crystal, space group, system, method, result
ScZrP2, R-3m, "(11-20) surface, 5.5 Å film", r²SCAN, γ_surf 1.72 J m-2
Rb2PdI2Br4, "I4/mmm, #139", "neutral Br monovacancy, 36-atom cell", r²SCAN, total magnetization of the cell 1 μB; maximum atom-resolved spin moment 0.463 μB